Computed values

crystal  method  remark  result
IrLa–ZrO2 interface  r2SCAN with HSE06 band edges  a learned potential made the glass; doubtful  p-SBH 4.30 eV
Ti2AlC(0001)/PbS(111)  r2SCAN+rVV10 with HSE06 band edges  this method failed a lab check: a barrier's change between two metals on one substrate  p-SBH 0.909 eV
4H-SiC with a Sc2Sn2O7 overlayer  r2SCAN with hybrid band edges  a learned potential made the glass  valence-band offset ΔE_v (barrier for holes from 4H-SiC into Sc2Sn2O7) 2.14 eV
Ti–Al2O3 interface  r2SCAN with HSE06 band edges  a learned potential made the glass; doubtful  p-SBH 4.62 eV
C2/c Cu6Sn5(100) on Fm-3m PbS(110)  r2SCAN+rVV10 with HSE06 band edges  this method failed a lab check: a barrier's change between two metals on one substrate  p-SBH 0.641 eV
TiSi3–HfO2 interface  r2SCAN with HSE06 band edges  a learned potential made the glass; doubtful  p-SBH 4.05 eV
HfMo–Al2O3 interface  r2SCAN with HSE06 band edges  a learned potential made the glass; doubtful  p-SBH 4.60 eV
single-layer PbI2/Pt(100)  r2SCAN+rVV10 with HSE06 band edges  the sheet didn't stay whole; this method failed a lab check: a barrier's change between two contacts, against spectra  p-SBH 1.42 eV
Sr–HfSiO4 interface  r2SCAN with HSE06 band edges  a learned potential made the glass; doubtful  p-SBH 5.15 eV
Sb–SiO2 interface  r2SCAN with HSE06 band edges  a learned potential made the glass; doubtful  p-SBH 5.14 eV
AlB2-type YSi2(11-20)/Ge4As2Te7(0001)  r2SCAN+rVV10 with HSE06 band edges  this method failed a lab check: a barrier's change between two metals on one substrate  p-SBH 0.260 eV
Zn3Ti–Al2O3 interface  r2SCAN with HSE06 band edges  a learned potential made the glass; doubtful  p-SBH 4.58 eV
AlCu–SiO2 interface  r2SCAN with HSE06 band edges  a learned potential made the glass; doubtful  p-SBH 5.12 eV
CaNi on amorphous Al2O3  r2SCAN with HSE06 band edges  a learned potential made the glass; doubtful  p-SBH 5.06 eV
GaOs–SiO2 interface  r2SCAN with HSE06 band edges  a learned potential made the glass; doubtful  p-SBH 5.18 eV
Ta3Rh–HfO2 interface  r2SCAN with HSE06 band edges  a learned potential made the glass; doubtful  p-SBH 4.01 eV
Ir3Ga–HfSiO4 interface  r2SCAN with HSE06 band edges  a learned potential made the glass; doubtful  p-SBH 4.04 eV
Sb3Ni on amorphous ZrO2  r2SCAN with HSE06 band edges  a learned potential made the glass; doubtful  p-SBH 3.21 eV
In3Ni–SiO2 interface  r2SCAN with HSE06 band edges  a learned potential made the glass; doubtful  p-SBH 5.13 eV
AgNb on amorphous ZrO2  r2SCAN with HSE06 band edges  a learned potential made the glass; doubtful  p-SBH 3.98 eV
Ru3Ti on amorphous SiO2  r2SCAN with HSE06 band edges  a learned potential made the glass; doubtful  p-SBH 5.01 eV
Ag(110)/InSb(110), lattice match 2  r2SCAN+rVV10 with HSE06 band edges  this method failed a lab check: a barrier's change between two metals on one substrate  p-SBH 0.187 eV
Co3Ni–Al2O3 interface  r2SCAN with HSE06 band edges  a learned potential made the glass; doubtful  p-SBH 3.93 eV
amorphous Be0.7Si0.3O1.3 on 4H-SiC  r2SCAN with hybrid band edges  a learned potential made the glass  valence-band offset ΔE_v (barrier for holes from 4H-SiC into Be0.7Si0.3O1.3) 3.11 eV